When gaseous W(SiMe3)F5 (name: pentafluoro(trimethylsilyl)tungsten) is calculated with ωB97M-V//ωB97X-D3(BJ), the contribution from outside the free atoms' occupied shells to the orbital emptied by vertical ionisation is 6 % and the r_rms of the orbital vacated on vertical ionisation is 1.9 Å.
When gaseous Ga(SiMe3)Cl2 (name: dichloro(trimethylsilyl)gallium) is calculated with ωB97M-V//ωB97X-D3(BJ), the contribution from outside the free atoms' occupied shells to the orbital emptied by vertical ionisation is 5 % and the r_rms of the orbital vacated on vertical ionisation is 2.4 Å.
When gaseous ZnMe(SiMe3) (name: methyl(trimethylsilyl)zinc) is calculated with ωB97M-V//ωB97X-D3(BJ), the contribution from outside the free atoms' occupied shells to the orbital emptied by vertical ionisation is 7 % and the r_rms of the orbital vacated on vertical ionisation is 2.3 Å.